Calculated properties

AgCo2Cu2 (#166), magnesium substitutional on silver, 1 of 7 replaced by DFT (r2SCAN) -> density of states within about 0.4 eV of the Fermi level 0.544 states/eV per atom, spin polarisation near the Fermi level -50.55 %, largest spin moment on one atom 1.950 μB
tantalum disilicide (TaSi2) (#151), antimony substitutional on tantalum, 1 of 9 replaced by DFT (LDA) -> density of states within about 0.4 eV of the Fermi level 0.313 states/eV per atom
C3Mo2SiTi6 (#5), neutral vacancy on the molybdenum sublattice, calculated in a cell of 24 atoms by OFR2 -> density of states within about 0.4 eV of the Fermi level 0.761 states/eV per atom
In3Ni5RhSn3 (#25) by SOGGA -> density of states within about 0.4 eV of the Fermi level 0.507 states/eV per atom
Cr3Si-type AlMo3, zinc substitutional on molybdenum, 1 of 24 replaced by DFT (r2SCAN) -> density of states within about 0.4 eV of the Fermi level 0.495 states/eV per atom
C15 TiCo2 (Fd-3m) by HSE12s -> density of states within about 0.4 eV of the Fermi level 0.839 states/eV per atom
MoTa3W4 (#123), niobium substitutional on tantalum (site 2 of 2), 1 of 12 replaced by DFT (r2SCAN) -> density of states within about 0.4 eV of the Fermi level 0.530 states/eV per atom
GaIn5Y6 (#12), neutral vacancy on the yttrium sublattice (next to 2 Ga, 6 In and 6 Y), calculated in a cell of 36 atoms by HSEsol -> density of states within about 0.4 eV of the Fermi level 0.453 states/eV per atom
NbS2Se2Sn (#2) by rVV10 -> density of states within about 0.4 eV of the Fermi level 0.403 states/eV per atom
SRO (SrRuO3) (#166) by MS1 -> density of states within about 0.4 eV of the Fermi level 0.587 states/eV per atom
Zr2PbO2 (I4/mmm) by hybrid DFT (HSE06) -> density of states within about 0.4 eV of the Fermi level 0.356 states/eV per atom, elastic constant C11 167.9 GPa, elastic constant C12 184.7 GPa, elastic constant C13 78.48 GPa, elastic constant C33 221.4 GPa, elastic constant C44 59.49 GPa
rock-salt scandium monosulfide, boron substitutional on sulfur, x_B = 12.5% by hybrid DFT (HSE06) -> density of states within about 0.4 eV of the Fermi level 0.295 states/eV per atom